formula	space group	case	method	remark	surface energy σ [J/m2]
TiPdGe (11-20)	P-6m2, hexagonal	4.3-Å-thick slab	SevenNet-l3i5 (machine-learned potential)	-	1.2
Y2Rh2Au	P4/mbm	(101) surface, 10.1 Å film	MACE-MPA-0 (machine-learned potential)	-	1.2
CdHg4SSe4 (010)	Imm2, orthorhombic	6.5-Å-thick slab	DFT-HSE06	doubtful: it includes the strain energy of another functional's geometry	0.2
α-WP2 (010)	-	9.4-Å-thick slab	PET-OMat-S (machine-learned potential)	-	1.7